Calculated properties

r2SCAN gives Si-site Zn (site 2 of 2) in Ru5TiSi4 [P4/mmm, no. 123] (1 in 16) a density of states within about 0.4 eV of the Fermi level of 0.221 states/eV per atom.
r2SCAN gives Sn2AuLi2 [I41/amd, no. 141] a density of states within about 0.2 eV of the Fermi level of 0.258 states/eV per atom.
HSE06 predicts that the (11-20) surface of In2Ga2P3As [P3m1] (4.0 Å film) has an ionization energy of 6.07 eV.
HSE06 gives a neutral Ir vacancy in NaCaIrH6 [F-43m] (72-atom cell, from the pure elements) (remark: doubtful: it includes the strain energy of another functional's geometry) a formation energy of 9.91 eV.
HSE06 predicts that the neutral As vacancy in MgBaAsH [P4/nmm, no. 129] (32-atom cell) has a calculated widest gap near the Fermi level of 0.903 eV, a calculated gap between filled and empty levels of 0.000 eV, a net spin moment of the cell of 1 μB and a largest spin moment on one atom of 0.023 μB.
HISS predicts that TaSnSe4 [C2/m] has a calculated band gap of 0.00 eV.
r2SCAN+D3(BJ) predicts that NbI3Br [C2/m, no. 12] has a volume of 34.6 Å³ per atom.
HISS+SOC gives the Zn2Cs2STe2(110) surface [C2/m, no. 12] (4.1 Å film) a calculated smallest direct gap of 3.543 eV.
PBEsol gives the BiIrP(010) surface [P21/c, no. 14] (9.4 Å film) a surface energy of 1.22 J/m².
HSE06 predicts that the SnMgP(100) surface [P4/nmm, no. 129] (13.1 Å film) (remark: doubtful) has a density of states within about 0.2 eV of the Fermi level of 0.234 states/eV per atom.
r2SCAN+rVV10 gives Cu-site Co in Al4Cu2Fe [I4/mmm, no. 139] (10% Co) a density of states within about 0.4 eV of the Fermi level of 0.484 states/eV per atom.
LDA predicts that the Co4ZrGe6(001) surface [I-42m, no. 121] (8.5 Å film) has a density of states within about 0.2 eV of the Fermi level of 0.537 states/eV per atom.
PBEsol+D3(BJ) predicts that the SnMgCs2Te4(100) surface [I-42m, no. 121] (4.5 Å film) has an electron affinity of 3.46 eV.
vdW-DF3-opt1 predicts that the Zn2Cu4Y(101) surface [I4/mmm, no. 139] (3.9 Å film) has a work function of 4.66 eV.
HISS gives W2Nb2S3Se5 [Pm, no. 6] a density of states within about 0.4 eV of the Fermi level of 0.280 states/eV per atom.
PBEsol predicts that Co2Ir3W [C2/m, no. 12] has a magnetic moment of 0.37 μB per atom.